Relaxed structures from a DFT study of interstitial O at the threading mixed (a+c) dislocation in AlN (P63mc)

They can include metastable forms and reference structures, such as a clean host or a free molecule. Learned potentials proposed many of the starting structures, and made any amorphous part.

The host after the guest has left (336 Al and 336 N atoms), relaxed in r2SCAN:
672
Lattice="18.421 -18.8895 1.8583 18.7425 18.8895 -2.6399 0 0 9.9566" pbc="T T T"
N 13.561 11.786 -1.657
N 22.903 11.655 -1.54
Al 27.489 7.232 -1.413
N 16.724 11.742 -1.442
N 19.844 11.698 -1.409
Al 25.942 9.852 -1.27
N 21.579 14.376 -1.263
N 15.375 14.489 -1.252
N 18.507 14.418 -1.208
Al 26.072 4.571 -1.058
Al 24.438 7.205 -1.085
Al 13.503 9.942 -1.121
Al 15.114 7.207 -0.987
Al 22.881 9.871 -0.996
Al 24.469 12.52 -1.014
N 20.409 17.101 -0.952
Al 23.038 4.518 -0.854
Al 18.263 7.216 -0.878
Al 21.371 7.202 -0.911
Al 16.664 9.921 -0.92
Al 19.794 9.896 -0.88
Al 15.164 12.646 -0.874
N 17.331 17.156 -0.926
Al 27.897 2.009 -0.796
Al 16.834 4.519 -0.797
Al 19.958 4.521 -0.774
Al 18.317 12.601 -0.764
Al 21.418 12.57 -0.808
Al 31.399 1.224 -0.674
Al 24.844 1.844 -0.701
Al 34.506 0.999 -0.623
Al 18.676 1.823 -0.586
Al 21.763 1.821 -0.62
Al 26.671 -0.833 -0.463
Al 17.001 15.336 -0.543
Al 20.096 15.287 -0.549
N 31.881 4.682 -0.296
Al 18.922 18.013 -0.247
N 30.423 -4.319 -0.099
Al 9.445 0.455 -0.068
Al 33.414 3.702 -0.088
Al 28.692 -3.51 0.035
N 7.1 4.417 -0.01
Al 6.56 0.781 0.062
Al 3.506 0.871 0.074
Al 13.179 -3.683 0.234
N 28.979 4.64 0.322
N 8.836 7.101 0.305
Al 5.435 3.54 0.394
Al 30.362 -6.13 0.544
N 10.38 4.274 0.485
N 27.44 7.247 0.467
N 10.403 9.912 0.46
N 8.724 -4.671 0.636
Al 8.625 3.436 0.607
N 25.901 9.879 0.615
Al 11.769 -6.377 0.708
Al 30.555 3.889 0.73
Al 7.196 6.209 0.703
N 11.967 7.123 0.663
N 7.178 -7.28 0.793
N 26.056 4.553 0.823
N 24.417 7.209 0.802
N 13.518 9.957 0.795
Al 29.018 6.398 0.885
N 15.128 7.201 0.925
N 22.855 9.888 0.895
N 24.418 12.56 0.874
Al 10.258 -9.025 0.975
Al 10.277 -3.879 1.002
N 32.666 -1.596 0.964
N 13.679 4.418 0.968
N 23.044 4.507 1.038
Al 10.365 6.128 1.049
N 18.271 7.213 1.025
N 21.367 7.202 0.984
Al 27.474 9.003 1.04
N 16.668 9.932 0.987
N 19.784 9.907 1.019
N 15.16 12.674 1.032
N 27.937 1.942 1.087
N 16.854 4.501 1.111
N 19.973 4.509 1.126
N 18.293 12.624 1.139
N 21.381 12.598 1.088
Al 8.749 -6.419 1.205
N 5.833 -4.578 1.174
Al 32.284 -3.419 1.159
N 31.42 1.351 1.226
N 24.864 1.821 1.196
Al 11.936 8.978 1.212
N 29.557 -0.587 1.281
N 34.505 1.036 1.28
N 12.502 1.617 1.33
N 15.604 1.768 1.312
N 18.697 1.805 1.316
N 21.784 1.804 1.28
Al 25.985 6.341 1.301
N 20.036 15.325 1.348
N 16.929 15.367 1.349
N 26.664 -0.852 1.434
Al 27.626 3.735 1.376
Al 13.557 6.264 1.426
Al 24.412 8.982 1.371
Al 13.51 11.804 1.392
N 7.802 -1.97 1.503
N 20.513 -0.904 1.514
N 23.593 -0.899 1.483
Al 12.16 3.445 1.543
Al 22.93 6.305 1.539
Al 15.078 9.032 1.478
Al 22.917 11.651 1.55
N 4.739 -1.835 1.616
N 11.322 -1.329 1.634
N 14.35 -0.992 1.633
N 17.432 -0.915 1.561
Al 34.285 -0.797 1.641
Al 24.615 3.631 1.622
Al 16.715 6.32 1.604
Al 19.84 6.314 1.635
Al 18.225 9.018 1.597
Al 21.336 8.99 1.56
Al 16.698 11.733 1.637
N 18.87 18.055 1.649
N 22.328 -14.385 1.716
N 19.212 -14.336 1.733
Al 7.393 -3.751 1.734
N 19.232 -3.611 1.741
N 22.324 -3.615 1.707
N 25.45 -3.596 1.74
Al 15.32 3.588 1.718
Al 21.547 3.613 1.741
Al 19.836 11.689 1.671
Al 31.314 -0.544 1.752
N 9.417 0.487 1.794
Al 26.466 0.986 1.826
Al 18.449 3.618 1.772
N 33.389 3.774 1.783
Al 21.557 14.357 1.819
Al 15.274 14.468 1.762
N 16.154 -14.272 1.89
N 20.933 -11.686 1.872
N 24.08 -11.734 1.93
N 22.545 -9.02 1.926
N 20.931 -6.317 1.862
N 24.053 -6.324 1.891
N 16.169 -3.632 1.858
Al 23.364 0.92 1.91
Al 29.565 1.333 1.866
Al 18.462 14.398 1.859
Al 18.853 -17.972 1.964
N 17.836 -11.646 1.973
N 19.428 -8.992 1.954
N 25.69 -9.027 2.047
N 17.839 -6.308 1.954
Al 4.409 -3.644 1.994
N 28.642 -3.5 1.956
N 6.567 0.82 1.952
Al 14.126 0.837 2.009
N 3.521 0.898 1.973
Al 17.192 0.901 1.985
Al 20.275 0.91 1.96
Al 33.033 1.991 2.035
N 16.343 -8.98 2.128
N 27.198 -6.266 2.064
N 13.152 -3.758 2.1
Al 25.178 -1.764 2.137
Al 28.274 -1.649 2.128
Al 17.296 17.128 2.146
Al 20.377 17.077 2.122
Al 20.737 -15.294 2.222
N 14.771 -11.607 2.247
N 14.777 -6.342 2.182
Al 19.008 -1.8 2.196
Al 22.087 -1.797 2.156
Al 11.176 0.525 2.179
Al 17.669 -15.253 2.304
Al 15.942 -1.823 2.278
Al 9.491 -1.485 2.336
Al 6.354 -1.017 2.287
N 5.457 3.574 2.301
Al 22.475 -12.616 2.426
N 13.268 -8.976 2.448
Al 17.732 -4.506 2.445
Al 20.798 -4.507 2.359
Al 23.905 -4.499 2.359
Al 12.899 -1.968 2.395
Al 3.257 -0.923 2.35
Al 19.375 -12.58 2.453
Al 20.98 -9.903 2.508
Al 24.101 -9.93 2.55
Al 19.399 -7.201 2.516
Al 22.496 -7.213 2.48
N 30.385 -6.119 2.485
Al 27.064 -4.422 2.481
N 8.64 3.441 2.498
N 30.425 3.709 2.496
Al 16.319 -12.538 2.644
Al 17.899 -9.881 2.617
Al 25.633 -7.197 2.581
N 11.718 -6.345 2.587
N 7.222 6.225 2.612
N 11.728 -11.602 2.667
Al 27.241 -9.948 2.749
Al 16.343 -7.204 2.689
Al 14.717 -4.553 2.65
Al 8.197 1.597 2.655
Al 5.117 1.744 2.665
Al 2.035 1.803 2.672
N 10.15 -3.661 2.772
Al 31.966 4.604 2.814
N 28.961 6.356 2.766
Al 14.841 -9.856 2.879
N 10.208 -9 2.856
Al 28.786 -7.129 2.852
N 27.428 8.976 2.923
Al 13.301 -12.482 3.041
Al 13.297 -7.212 3.009
N 10.419 6.129 2.971
N 8.693 -6.364 3.084
Al 11.707 -4.557 3.103
Al 30.34 -4.296 3.105
N 32.11 -3.474 3.072
Al 7.101 4.376 3.052
N 11.971 8.968 3.129
N 27.528 3.667 3.241
N 25.932 6.309 3.187
Al 11.79 -9.859 3.265
N 13.586 6.25 3.337
N 24.375 8.965 3.26
N 13.531 11.828 3.307
N 12.143 3.454 3.436
Al 29.099 4.609 3.442
N 22.89 6.282 3.433
Al 8.803 7.085 3.366
N 15.096 9.033 3.387
N 22.902 11.656 3.439
Al 10.266 -7.253 3.451
N 34.233 -0.768 3.527
N 24.549 3.595 3.513
N 16.711 6.308 3.508
N 19.816 6.299 3.535
N 18.222 9.02 3.5
N 21.317 8.984 3.456
Al 10.361 9.897 3.526
N 16.708 11.76 3.546
N 7.291 -3.665 3.6
N 31.282 -0.561 3.628
N 15.299 3.567 3.625
N 21.499 3.583 3.64
Al 10.42 4.3 3.569
Al 27.49 7.23 3.565
N 19.84 11.7 3.569
N 26.403 0.958 3.729
N 18.414 3.593 3.675
Al 11.949 7.131 3.723
Al 25.942 9.852 3.708
N 21.582 14.377 3.713
N 15.398 14.552 3.678
Al 8.843 -4.628 3.754
N 23.309 0.885 3.811
N 29.512 1.285 3.754
Al 13.5 9.959 3.844
N 18.516 14.425 3.76
N 18.863 -17.945 3.865
Al 7.225 -7.261 3.892
N 4.338 -3.598 3.885
N 14.099 0.802 3.904
N 17.155 0.868 3.884
N 20.228 0.876 3.86
N 33.015 2.034 3.916
Al 26.07 4.576 3.919
Al 24.437 7.207 3.893
N 25.119 -1.796 4.04
N 28.187 -1.662 4.02
Al 32.637 -1.649 4.041
Al 13.655 4.459 4.029
Al 15.112 7.213 3.988
Al 22.88 9.872 3.981
Al 24.469 12.52 3.964
N 20.413 17.104 4.023
N 20.752 -15.268 4.124
N 18.961 -1.835 4.094
N 22.036 -1.831 4.056
N 11.156 0.555 4.054
Al 23.034 4.522 4.124
Al 18.26 7.221 4.099
Al 21.369 7.204 4.067
Al 16.657 9.933 4.057
Al 19.792 9.898 4.097
Al 15.147 12.706 4.094
N 17.342 17.176 4.052
N 17.671 -15.225 4.198
N 15.898 -1.863 4.174
N 9.432 -1.379 4.237
N 6.294 -0.961 4.189
N 3.2 -0.875 4.25
Al 27.882 2.018 4.17
Al 16.833 4.521 4.181
Al 19.955 4.523 4.203
Al 18.314 12.609 4.211
Al 21.417 12.572 4.169
N 19.373 -12.561 4.35
N 22.486 -12.594 4.328
Al 5.844 -4.599 4.272
N 17.684 -4.536 4.338
N 20.754 -4.533 4.258
N 23.851 -4.526 4.264
N 12.879 -2.024 4.274
Al 34.487 0.983 4.349
Al 31.383 1.231 4.29
Al 24.83 1.857 4.274
N 20.973 -9.897 4.407
N 19.37 -7.212 4.412
N 22.482 -7.223 4.383
N 26.957 -4.465 4.378
Al 29.553 -0.517 4.425
Al 12.502 1.682 4.401
Al 15.586 1.798 4.387
Al 18.672 1.824 4.392
Al 21.755 1.824 4.358
Al 20.105 15.29 4.426
Al 17.032 15.352 4.427
N 16.301 -12.517 4.53
N 17.876 -9.875 4.509
N 24.109 -9.926 4.457
N 25.634 -7.214 4.494
N 14.652 -4.59 4.534
Al 26.599 -0.774 4.53
N 8.146 1.662 4.546
Al 17.375 -17.037 4.587
N 16.298 -7.219 4.577
Al 7.748 -2.044 4.602
Al 17.412 -0.891 4.639
Al 20.484 -0.885 4.592
Al 23.552 -0.871 4.559
N 1.99 1.846 4.571
N 5.076 1.792 4.564
N 27.262 -9.965 4.665
Al 4.706 -1.866 4.694
Al 11.291 -1.21 4.729
Al 14.335 -0.95 4.709
N 31.874 4.668 4.68
Al 18.936 18.021 4.731
Al 19.247 -14.372 4.815
Al 22.348 -14.416 4.79
N 14.801 -9.865 4.765
N 28.793 -7.178 4.77
Al 19.211 -3.595 4.821
Al 22.281 -3.597 4.782
Al 25.351 -3.559 4.812
N 13.255 -12.504 4.919
N 13.239 -7.24 4.893
Al 20.919 -6.306 4.94
Al 16.165 -3.607 4.944
Al 9.444 0.455 4.91
Al 33.412 3.694 4.89
Al 16.212 -14.315 4.982
Al 20.946 -11.7 4.951
Al 24.074 -11.748 4.999
Al 19.437 -8.992 5.035
Al 22.537 -9.019 5.001
Al 17.842 -6.297 5.038
Al 24.026 -6.307 4.963
N 11.622 -4.638 4.971
N 29.935 -4.397 5.025
Al 28.329 -3.371 5.029
Al 6.558 0.78 5.04
N 7.099 4.417 4.968
Al 17.87 -11.662 5.06
N 11.743 -9.883 5.146
Al 25.667 -9.029 5.115
Al 27.166 -6.249 5.123
Al 3.501 0.87 5.052
Al 16.369 -8.98 5.218
Al 13.178 -3.683 5.212
Al 14.826 -11.633 5.343
N 10.208 -7.284 5.33
Al 14.798 -6.323 5.276
N 28.995 4.626 5.305
N 8.835 7.102 5.284
Al 5.434 3.539 5.372
N 27.444 7.243 5.445
N 10.398 9.915 5.445
Al 13.312 -8.99 5.542
N 10.379 4.274 5.463
Al 30.295 -6.193 5.589
N 8.725 -4.671 5.614
Al 8.624 3.436 5.585
N 11.967 7.12 5.641
N 25.903 9.877 5.593
Al 11.769 -6.377 5.687
Al 30.564 3.846 5.722
Al 7.196 6.209 5.682
Al 11.79 -11.631 5.766
N 7.178 -7.28 5.772
N 26.056 4.555 5.8
N 24.418 7.208 5.78
N 13.54 9.927 5.762
N 32.737 -1.476 5.935
N 13.678 4.416 5.946
Al 29.023 6.389 5.861
N 15.132 7.192 5.901
N 22.857 9.887 5.874
N 24.421 12.559 5.851
Al 10.259 -9.026 5.954
Al 10.278 -3.879 5.98
N 23.042 4.509 6.017
Al 10.364 6.128 6.027
N 18.272 7.211 6.003
N 21.368 7.201 5.963
Al 27.476 9 6.017
N 16.671 9.927 5.965
N 19.787 9.905 5.997
N 15.173 12.691 6.01
N 27.93 1.945 6.058
N 16.854 4.498 6.089
N 19.972 4.509 6.104
N 18.306 12.624 6.115
N 21.386 12.597 6.066
Al 8.749 -6.42 6.183
N 5.834 -4.578 6.152
N 30.736 -3.771 6.163
N 31.394 1.395 6.187
N 24.854 1.832 6.174
Al 11.94 8.975 6.184
Al 32.475 -3.266 6.31
N 29.541 -0.553 6.296
N 34.514 1.075 6.256
N 12.501 1.616 6.309
N 15.603 1.767 6.29
N 18.694 1.805 6.294
N 21.778 1.806 6.259
Al 27.628 3.737 6.35
Al 25.987 6.341 6.279
Al 24.414 8.981 6.349
N 20.067 15.327 6.325
N 17.022 15.373 6.335
N 26.6 -0.8 6.42
Al 13.558 6.262 6.404
Al 13.548 11.74 6.383
N 17.329 -16.996 6.483
N 7.803 -1.97 6.481
N 17.428 -0.915 6.539
N 20.504 -0.903 6.493
N 23.568 -0.891 6.458
Al 12.16 3.444 6.522
Al 22.93 6.306 6.517
Al 15.088 9.015 6.459
Al 21.339 8.989 6.538
Al 22.921 11.649 6.527
N 4.741 -1.835 6.594
N 11.321 -1.33 6.612
N 14.348 -0.993 6.611
Al 34.325 -0.743 6.638
Al 24.613 3.637 6.602
Al 16.718 6.316 6.582
Al 19.841 6.314 6.613
Al 18.229 9.014 6.574
Al 16.711 11.725 6.604
Al 19.844 11.684 6.648
N 18.896 18.062 6.629
N 22.327 -14.386 6.695
N 19.208 -14.339 6.711
Al 7.394 -3.751 6.712
N 19.225 -3.612 6.72
N 22.304 -3.614 6.687
N 25.378 -3.574 6.721
Al 31.314 -0.543 6.725
Al 15.32 3.587 6.697
Al 21.546 3.615 6.72
N 20.929 -6.317 6.841
N 16.166 -3.633 6.837
N 9.417 0.488 6.773
Al 26.455 1.016 6.823
Al 18.448 3.617 6.75
N 33.384 3.785 6.763
Al 18.515 14.393 6.846
Al 21.576 14.355 6.799
Al 15.429 14.466 6.801
Al 18.843 -17.976 6.94
N 16.15 -14.276 6.868
N 20.932 -11.687 6.851
N 24.082 -11.731 6.909
N 19.427 -8.994 6.932
N 22.546 -9.02 6.905
N 17.837 -6.309 6.933
N 24.051 -6.316 6.87
N 6.567 0.82 6.93
Al 20.272 0.91 6.939
Al 23.358 0.925 6.889
Al 29.556 1.346 6.862
N 17.834 -11.648 6.951
N 25.695 -9.015 7.027
N 27.221 -6.217 7.035
Al 4.412 -3.644 6.971
Al 28.206 -1.648 7.024
Al 14.126 0.837 6.988
N 3.522 0.9 6.95
Al 17.191 0.901 6.964
Al 33.025 2.004 7.016
N 16.342 -8.982 7.107
N 13.152 -3.758 7.078
Al 22.075 -1.796 7.137
Al 25.146 -1.744 7.123
Al 17.335 17.133 7.129
Al 20.395 17.077 7.103
Al 20.734 -15.295 7.199
N 14.769 -11.612 7.227
N 14.777 -6.343 7.16
Al 19.003 -1.8 7.175
Al 11.176 0.525 7.158
Al 17.664 -15.259 7.28
Al 20.788 -4.508 7.34
Al 15.94 -1.823 7.257
Al 9.491 -1.486 7.315
Al 6.355 -1.016 7.265
Al 3.261 -0.921 7.328
N 5.458 3.575 7.279
Al 19.374 -12.582 7.431
Al 22.475 -12.615 7.404
N 13.268 -8.978 7.426
Al 17.729 -4.507 7.424
Al 23.877 -4.498 7.352
Al 27.005 -4.36 7.425
Al 12.898 -1.969 7.374
Al 20.98 -9.904 7.486
Al 24.104 -9.924 7.528
Al 19.398 -7.202 7.495
Al 22.496 -7.214 7.458
N 30.427 -6.243 7.503
N 8.64 3.442 7.476
N 30.422 3.715 7.495
Al 16.318 -12.542 7.622
N 11.729 -11.605 7.645
Al 17.898 -9.882 7.595
Al 25.643 -7.179 7.551
N 11.718 -6.346 7.565
Al 14.715 -4.554 7.629
Al 8.198 1.598 7.634
Al 5.119 1.746 7.643
N 7.224 6.228 7.591
Al 27.242 -9.947 7.731
Al 16.342 -7.206 7.667
Al 2.039 1.806 7.65
N 28.958 6.359 7.742
N 10.209 -9.001 7.835
N 10.151 -3.662 7.75
Al 31.962 4.614 7.796
Al 14.84 -9.86 7.857
Al 28.803 -7.127 7.868
N 10.42 6.13 7.949
N 27.427 8.977 7.9
Al 13.298 -12.493 8.018
Al 13.297 -7.214 7.987
Al 30.826 -4.394 7.985
Al 7.102 4.378 8.031
N 8.695 -6.365 8.062
Al 11.707 -4.558 8.082
N 11.976 8.966 8.102
Al 11.791 -9.862 8.243
N 32.458 -3.344 8.174
N 27.528 3.656 8.218
N 25.933 6.306 8.166
N 24.376 8.964 8.238
N 13.586 6.248 8.315
Al 8.806 7.09 8.345
Al 10.267 -7.254 8.429
N 12.143 3.454 8.414
Al 29.089 4.615 8.418
N 22.892 6.28 8.412
N 15.1 9.022 8.371
N 21.319 8.982 8.434
N 34.29 -0.731 8.527
N 24.553 3.588 8.495
Al 10.42 4.301 8.548
N 16.713 6.304 8.488
N 19.818 6.296 8.514
N 18.227 9.013 8.478
Al 10.376 9.907 8.505
N 7.295 -3.665 8.577
N 31.336 -0.551 8.595
N 15.3 3.566 8.604
N 21.502 3.581 8.619
Al 8.845 -4.629 8.732
N 26.429 0.937 8.726
N 29.526 1.273 8.747
N 18.417 3.591 8.654
Al 11.95 7.131 8.701
N 18.865 -17.937 8.842
N 20.234 0.875 8.84
N 23.32 0.88 8.79
Al 7.227 -7.263 8.869
N 4.349 -3.597 8.862
N 28.275 -1.774 8.931
N 14.1 0.802 8.883
N 17.158 0.867 8.863
N 33.022 2.044 8.9
N 22.053 -1.831 9.038
N 25.152 -1.802 9.024
Al 32.71 -1.634 9.013
N 11.158 0.555 9.032
Al 13.655 4.458 9.008
N 20.753 -15.265 9.102
N 18.968 -1.834 9.074
N 17.673 -15.215 9.175
N 20.771 -4.53 9.239
N 15.901 -1.863 9.152
N 9.435 -1.379 9.216
N 6.299 -0.961 9.167
N 3.211 -0.874 9.228
N 19.374 -12.558 9.327
N 22.488 -12.591 9.307
Al 5.851 -4.601 9.25
N 17.69 -4.535 9.317
N 23.901 -4.519 9.256
N 12.88 -2.024 9.252
N 20.976 -9.894 9.385
N 24.115 -9.92 9.435
N 19.374 -7.209 9.391
N 22.49 -7.218 9.361
N 27.117 -4.432 9.353
Al 29.595 -0.558 9.352
Al 12.503 1.681 9.379
Al 15.588 1.797 9.365
N 16.302 -12.513 9.508
N 17.877 -9.873 9.487
N 25.652 -7.199 9.464
N 14.655 -4.589 9.512
Al 23.577 -0.877 9.542
N 8.148 1.662 9.524
N 1.997 1.849 9.549
N 5.079 1.793 9.542
Al 17.382 -17.021 9.568
N 27.27 -9.955 9.646
N 16.299 -7.217 9.555
Al 7.751 -2.045 9.581
Al 17.416 -0.892 9.617
Al 20.494 -0.886 9.571
N 14.802 -9.862 9.743
Al 4.714 -1.867 9.672
Al 11.293 -1.211 9.708
Al 14.336 -0.951 9.688
Al 19.249 -14.367 9.794
Al 22.349 -14.414 9.768
N 28.818 -7.144 9.776
Al 19.22 -3.595 9.799
Al 22.308 -3.596 9.763
Al 25.44 -3.561 9.795
N 13.254 -12.498 9.896
Al 20.947 -11.697 9.929
N 13.24 -7.24 9.871
Al 20.924 -6.304 9.919
Al 24.038 -6.306 9.943
N 11.622 -4.637 9.95
Al 16.168 -3.607 9.922
Al 16.211 -14.31 9.961
Al 17.87 -11.66 10.038
Al 24.075 -11.744 9.977
Al 19.439 -8.99 10.014
Al 22.541 -9.016 9.979
Al 17.844 -6.296 10.016
N 11.742 -9.882 10.125
Al 25.673 -9.022 10.093
Al 27.182 -6.245 10.111
Al 16.37 -8.979 10.196
Al 14.825 -11.629 10.319
N 10.208 -7.284 10.308
Al 14.799 -6.323 10.254
Al 13.312 -8.989 10.52
Al 11.787 -11.629 10.744
N 17.343 -16.984 11.466
